First-principles data

PbDyBi3Si3O13 [P3] was studied in DFT (r2SCAN), where its B0 equals 79 GPa.

Within r2SCAN+rVV10, SrAlH5 [P2_12_12_1] is found to have a dn_avg/dP of 12.39 10⁻³ per GPa, a maximum stress-optic constant C of 6.14 per TPa, a maximum acousto-optic figure of merit M2 for longitudinal waves of 7.20 10⁻¹⁵ s³/kg and a largest Brillouin scattering figure of merit n⁷p²/ρv of 352.1 10⁻⁹ m² s/kg.

Within DFT (r2SCAN), Gd2AsO2 [P-1] is found to have an atomic volume of 19.7 Å^3/atom.

AlCr6Rh3O24 [R3] was studied in r2SCAN+U, where its formation energy per atom equals -1.61 eV atom⁻¹.

Within Boltzmann equation in PET-MAD, on a structure that the potential relaxed and DFT didn't, Ga3AlN4 [I-42m] (temperature: 300) is found to have a MLIP-BTE ⟨κ_lat⟩ at 300 K of 119.71 W/m-K, a lattice thermal conductivity (LTC) along the highest-LTC direction, MLFF-based BTE, 300 K of 121.73 W/m-K, a κL along the lowest-κ direction at 300 K (MLIP, BTE) of 115.68 W/m-K, a MLIP-based Boltzmann-transport lattice thermal conductivity anisotropy (highest/lowest direction) at 300 K of 1.05, a mean lattice contribution to the thermal conductivity at 300 K with all elements monoisotopic (Boltzmann equation, machine-learnt potential) of 131.18 W/m-K and a MLIP-predicted mean relative line width of the phonon modes at 300 K from the Peierls-Boltzmann equation of 0.32 %.

Within Boltzmann equation in PET-MAD, on a structure that the potential relaxed and DFT didn't, HgIn2Te4 [R3] (temperature: 300) is found to have a MLIP-BTE ⟨κ_lat⟩ at 300 K of 0.97 W/m-K, a lattice thermal conductivity (LTC) along the highest-LTC direction, MLFF-based BTE, 300 K of 1.10 W/m-K, a κL along the lowest-κ direction at 300 K (MLIP, BTE) of 0.91 W/m-K, a MLIP-based Boltzmann-transport lattice thermal conductivity anisotropy (highest/lowest direction) at 300 K of 1.21, a mean lattice contribution to the thermal conductivity at 300 K with all elements monoisotopic (Boltzmann equation, machine-learnt potential) of 0.97 W/m-K and a MLIP-predicted mean relative line width of the phonon modes at 300 K from the Peierls-Boltzmann equation of 2.08 %.

Within r2SCAN+rVV10, a (011)-oriented surface of CsXeF5 [Pnma] is found to have a surface energy σ of 0.28 J/m².

Tl2HgSiSe4 [I-42m] was studied in hybrid DFT (HSE06), where its calculated band gap equals 1.32 eV.

Experimentally, Gd2O3 (C2/m) has a refractive index of 2.04 (B, at 589 nm). Within HSE06, on the structure from r2SCAN, of the electrons alone, at long wavelengths, monoclinic Gd2O3 is found to have a n of 2.014 and a birefringence Δn of 0.039.

Within r2SCAN+rVV10, Th4GeTeSe2 [P4/mmm] is found to have a total magnetic moment per atom of 0.00 Bohr magnetons per atom.

Within Meep, on r2SCAN with the gap of HSE06, Tl2Ti2O7 [C2/m] is found to have a WGP ER (λ = 248 nm) of 16.6 dB and an optical transmission through the wire-grid polarizer (WGP) at 248 nm of 58 %.

KAu [P6_3/mmc] was studied in r2SCAN+rVV10, where its B0 equals 26 GPa.

Within r2SCAN+rVV10, K2InGaSn4 [Cc] is found to have a B0 of 38 GPa.

Within Boltzmann equation in r2SCAN, with Mg's mass set to 65.4, MgZn3O4 [P-43m] (temperature: 300, mass of: Mg, mass: 65.4) is found to have a r2SCAN Boltzmann-transport lattice thermal conductivity κ_lat at 300 K, averaged over x, y and z, with the mass of one element artificially changed of 47.69 W/m-K, a largest eigenvalue of κ_lat (r2SCAN, phonon BTE, T = 300 K, one element's mass altered) of 47.69 W/m-K, a κ_lat along the lowest-conductivity axis (T = 300 K, BTE, r²SCAN, mass of one atomic species changed) of 47.69 W/m-K, a lattice thermal conductivity anisotropy κ_max/κ_min at 300 K with one element's mass changed (BTE, r2SCAN) of 1.00, a κ_lat (avg., isotopically pure, 300 K, r2SCAN-BTE, mass of one element modified) of 53.10 W/m-K and a mean phonon Γ/ω at 300 K (r2SCAN BTE, atomic mass of one species altered) of 0.70 %.

Within DFT (r2SCAN), NaBaN [P2_13] is found to have a total magnetic moment per atom of 0.00 Bohr magnetons per atom.

CdZn3Sb8O16 [C2] was studied in r2SCAN+rVV10, where its formation energy per atom equals -1.46 eV atom⁻¹.

CoSbTe [P213] was studied in DFT (r2SCAN), where its B0 equals 100 GPa.

Within r2SCAN+rVV10, CdAs2 [P2_1/c] is found to have a B0 of 50 GPa.

Ti2OBr6 [Pa-3] was studied in hybrid DFT (HSE06), where its calculated lowest direct bandgap equals 4.02 eV, its D_calc equals 2.10 g/cm^3 and its decomposition energy (negative if stable) equals 4 meV per atom.

Within DFT (r2SCAN), LiMnCu6 [Fm-3m] is found to have a G of 50 GPa and a Young's modulus E of 133 GPa.

Within DFT-PBEsol, Be2Ge5N8 [P21/m] is found to have an atomic volume of 10.5 Å^3/atom.

Within DFT (r2SCAN), a (103)-oriented surface of Fe3Ni [P4/mmm] is found to have a surface energy σ of 2.45 J/m².

Within DFT (r2SCAN), Sr2ZnSbO6 [Fm-3m] is found to have a B0 of 126 GPa.

MgSi10C10 [R3m] was studied in hybrid DFT (HSE06), where its total magnetic moment per atom equals 0.00 Bohr magnetons per atom.